Calculated properties

We ran DFT (r2SCAN) on the (101̄3) surface plane of RbAuZn (P3̄m1) and found that its specific surface energy is 0.40 J/m2. We ran DFT (r2SCAN) on AlSiB3N3Te (P-3) and found that its E_form is -0.99 eV atom⁻¹. When Ca₂Th₂C₃ (I2₁3) is calculated with DFT (r2SCAN), the V/N is 19.2 Å³ per atom. We ran hybrid DFT (HSE06) on Co3Ga3O8 (R-3m) (temperature: 300) and found that its relative contribution of four-phonon processes to the scattering of heat-carrying modes at 300 K, from the Boltzmann transport equation with HSE06 is 3.1 % and its mean free path above which phonons carry half of the heat at 300 K (Boltzmann transport, HSE06) is 192.3 nm. When the (100) surface plane of Ti₆Sn₇O₂₆ (P2₁/c) is calculated with DFT (r2SCAN), the IP is 7.08 eV. When the (101̄0) surface plane of LiGa₇N₇H (P3m1) is calculated with DFT (r2SCAN) (remark: may be polar), the specific surface energy is 1.77 J/m2. When Cs₁₂Cd₁₃Te₂₂ (P2) is calculated with r2SCAN+rVV10, the V/N is 39.7 Å³ per atom. When HfSbTe (Immm) is calculated with DFT (r2SCAN), the magnetization M is 0.00 μB per atom. When InAl₂Sb₃ (Cc) is calculated with hybrid DFT (HSE06), the theoretical band gap E_g is 1.62 eV. When Ir₂Si₃ (P6₃/mmc) is calculated with r2SCAN, from the Fermi surface, the average Drude plasma frequency is 5.86 eV. We ran hybrid DFT (HSE06) on Mg4GeS5 (R-3m) and found that its theoretical band gap E_g is 2.21 eV. We ran DFT (r2SCAN) on the (010) surface plane of Li₂In₃Ge₃ (Imm2) and found that its specific surface energy is 0.72 J/m2. When LaHfTaO₆ (Pna2₁) (temperature: 300) is calculated with Boltzmann equation in r2SCAN, the average κ_L (r2SCAN, 300 K) is 6.49 W m-1 K-1, the smallest principal value of the lattice thermal conductivity tensor at 300 K from the Boltzmann transport equation with r²SCAN is 5.40 W m-1 K-1, the max/min LTC anisotropy at 300 K (DFT-r2SCAN + BTE) is 1.50, the average frequency-normalised phonon broadening at 300 K at the r2SCAN level is 1.7 % and the coherence fraction κ_C/(κ_P + κ_C) at 300 K from r2SCAN BTE calculations is 8.00 %. We ran DFT (r2SCAN) on LuAuO₂ (R3̄m) and found that its E_form is -2.42 eV atom⁻¹. When CaGaAl₃ON₄ (R3m) is calculated with DFT (r2SCAN), the V/N is 11.3 Å³ per atom. We ran DFT (r2SCAN) on Zr₂TiPd (Cmcm) and found that its magnetization M is 0.00 μB per atom.